DFT results

formula; symmetry; functional; density of states at the Fermi level [per eV per atom]
Ta3Ru2Pt; Pmma, orthorhombic; r²SCAN; 0.73
V4WIr5; P4/mmm, tetragonal; r²SCAN; 0.83
BaCaSn3; Cmce; r²SCAN; 0.13
ThPa3O8; R-3m; r²SCAN; 0.44
ScTa2Fe3; P4/mmm, tetragonal; r²SCAN; 0.51
V2Ni6Pt; C2/m, monoclinic; r²SCAN; 0.83
La3Mg7Cu4; C2/m, monoclinic; r²SCAN; 0.71
Ca2Ga3Al2; C2/m, monoclinic; r²SCAN; 0.28